First-principles data

With SevenNet-0 (machine-learned potential), we obtain for Al1 Cu2 Y2 [Cmmm, no. 65] (remark: without LO-TO splitting) a maximum zone-center phonon frequency (no LO-TO splitting) of 201 1/cm.
With DFT (r2SCAN), we obtain for Eu1 Ni4 Sb2 [I4/mcm, no. 140] a DOS near EF (about ±0.4 eV) of 1.447 states/eV per atom, a near-EF spin polarization of 56.65 %, a highest spin magnetic moment among all atomic sites of 6.846 μ_B and a ΔE (vs. R-3m phase) of -1.75 meV/atom.
Calculations on As6 Bi1 K3 Se12 [P-3, no. 147] with DFT (LDA) (remark: doubtful: it includes the strain energy of another functional's geometry) yield an E_form of -0.35 eV/atom.
Calculations on Co7 Ti1 [P-6m2, no. 187] (-0.75% biaxial strain in the (0001) plane) with DFT (PBEsol) (remark: doubtful) yield a unit cell dimension a of 4.939 Å, a cell parameter along the c axis of 4.035 Å, a ρ of 8.969 g cm⁻³, a mean nearest-neighbour distance of 2.432 Å, a shortest Co–X distance (X in the first shell) of 2.386 Å and a longest Co bond length in the first coordination shell of 2.553 Å.
With SevenNet-l3i5 (machine-learned potential), we obtain for Nb1 O6 Sc1 Sr2 [I4/m, no. 87] an atomic volume of 13.5 A^3/atom.
With rev-vdW-DF2, we obtain for W2V2S5Te3 [P3m1] a calculated bandgap energy of 0.00 eV.
With LDA+U, we obtain for YFeC2 [Amm2] a DOS near EF (about ±0.2 eV) of 0.716 states/eV per atom, an average band velocity magnitude at EF of 2.163 10⁵ m/s, a near-EF spin polarization of -11.06 % and a highest spin magnetic moment among all atomic sites of 0.351 μ_B.
Calculations on Cl1 Na1 [R3m, no. 160] (-3% biaxial strain in the (11-20) plane) with PBEsol+D3 yield an electron band mass of 0.47 m₀.